{"compound": "alpha-Mg2GeO4", "system": "substitutional Al impurity at the Ge site", "method": "r2SCAN with HSE06 band edges", "remark": "further charges may be stable", "(0/-) CTL above the VBM [eV]": 2.08, "(0/-) CTL below the CBM [eV]": 3.40}